Calculated properties

compound  space group  system  functional  surface formation energy [J m-2]
Ta<sub>12</sub>BiGd<sub>3</sub>O<sub>36</sub>(110)  Cm  -  r²SCAN  1.23
Mg4Te3S  Pmm2  (101) surface  r2SCAN+rVV10  0.62
GaPd<sub>2</sub>Gd(001)  Pnma  -  r²SCAN  1.33
AuY<sub>2</sub>Ge(111)  Amm2  -  r²SCAN  1.06
GaTi<sub>3</sub>C(150)  Cmcm  -  r²SCAN  2.22
Ga<sub>5</sub>Pd<sub>2</sub>Sc<sub>5</sub>(012)  Immm  -  r²SCAN  1.33
Ir<sub>6</sub>Y<sub>2</sub>B(110)  Fm-3m  -  r²SCAN  2.41
Ga<sub>4</sub>RhNi<sub>3</sub>(10-11)  R3  nonmagnetic calculation  r²SCAN  1.44
rhombohedral Dy₂AuZn₁₆ (11-20)  No. 160  -  r²SCAN  1.26
GaGeSe(0001)  R-3m  -  r2SCAN+rVV10  0.13
Cu<sub>4</sub>Y<sub>4</sub>K<sub>2</sub>Se<sub>9</sub>(001)  C2/m  -  r²SCAN  0.41
Y<sub>3</sub>CsO<sub>5</sub>(101)  Pnma  -  r2SCAN+rVV10  0.77